| compound | symmetry | case | theory | remark | result |
|---|---|---|---|---|---|
| B2O6ScY | R-3 | at T = 600 K | r2SCAN | - | ω at 50% κ_ph accumulation (100 nm grains) 104 1/cm; ω at 90% κ_ph accumulation (100 nm grains) 289 1/cm |
| ordered Mg0.75Zn0.25O | P4/mmm | hole carriers | HSE06 + SOC | - | Seebeck coefficient at 900 K and a carrier concentration of 1e+18 cm⁻³ 702 μV/K; Seebeck coefficient at 900 K and a carrier concentration of 1e+19 cm⁻³ 504 μV/K; Seebeck coefficient at 900 K and a carrier concentration of 1e+20 cm⁻³ 305 μV/K; Seebeck coefficient at 900 K and a carrier concentration of 1e+21 cm⁻³ 115 μV/K |
| Ag2InO4Sc | P-3m1 | conduction-band electrons | r2SCAN + SOC | - | maximum power factor per unit relaxation time (PF/τ) at room temperature 2.6 ×10¹⁰ W/(m K² s); maximum power factor per unit relaxation time (PF/τ) at 600 K 6.8 ×10¹⁰ W/(m K² s); maximum power factor per unit relaxation time (PF/τ) at 900 K 11 ×10¹⁰ W/(m K² s) |
| AgGaS4Si | I-4 | - | r2SCAN | - | shortest Si–S distance 2.13 Å; shortest Ga–S distance 2.29 Å; shortest Ag–S distance 2.55 Å |
| As3O9Y | Cc | - | r2SCAN | - | elastic constant C46 2.7 GPa |
| BCsF4 | Pnma | hole carriers | HSE06 + SOC | The holes are so heavy that they may hop rather than move in bands, which the calculation assumes | Seebeck coefficient at room temperature and a carrier concentration of 1e+18 cm⁻³ 810 μV/K; Seebeck coefficient at room temperature and a carrier concentration of 1e+19 cm⁻³ 611 μV/K; Seebeck coefficient at room temperature and a carrier concentration of 1e+20 cm⁻³ 413 μV/K; Seebeck coefficient at room temperature and a carrier concentration of 1e+21 cm⁻³ 217 μV/K |
| CNNaO | R3m | - | r2SCAN | without LO-TO splitting | top zone-centre optical mode 2270 1/cm |
| Ba3S4Sn | Pmm2 | - | r2SCAN+rVV10 and r2SCAN | - | frequency of the most intense Raman mode 138 1/cm; area percentage of the strongest Raman peak 38; absolute Raman efficiency of the dominant peak 2900 ×10⁻⁹ per cm per sr; total Raman scattering efficiency 7700 ×10⁻⁹ per cm per sr; directionally averaged high-frequency permittivity 6.11 |